Calculations on H2O adsorbed on a full inhibitor layer of butyl(dimethylamino)dimethylsilane (bound by SiMe2(nBu)(NMe2) + H* → SiC6H15* + C2H7N; 2.5 per nm²) on amorphous HfO₂ with 6.7 OH/nm² (1.19 nm² cell) with transition-state theory on HSE06-D3(BJ)//r2SCAN+rVV10 (remark: r2SCAN+rVV10 missed its lab check on layers' densities and losses; one patch of a glass that a learned potential made) yield an activation energy of non-dissociative desorption at 250 °C (Arrhenius) of 0.82 eV, a decadic logarithm of the molecular desorption rate constant in s⁻¹ at 150 °C of 7.0, a decadic logarithm of the molecular desorption rate constant in s⁻¹ at 250 °C of 8.9, a decadic logarithm of the molecular desorption rate constant in s⁻¹ at 350 °C of 10.1 and a decadic logarithm of the molecular desorption rate constant in s⁻¹ at 450 °C of 11.0.
With transition-state theory on optB88-vdW//r2SCAN+rVV10, we obtain for bis(acetylacetonato)dioxomolybdenum adsorbed on a full inhibitor layer of acetylacetone (enol) (bound by Hacac → C5H7O2* + ½ H2; 2.7 per nm²) on clean W(110) surface (1.48 nm² cell) (remark: not checked against measurements; with estimated vibrations) an activation energy of non-dissociative desorption at 250 °C (Arrhenius) of 0.95 eV, a decadic logarithm of the molecular desorption rate constant in s⁻¹ at 150 °C of 7.2, a decadic logarithm of the molecular desorption rate constant in s⁻¹ at 250 °C of 9.4 and a decadic logarithm of the molecular desorption rate constant in s⁻¹ at 350 °C of 10.8.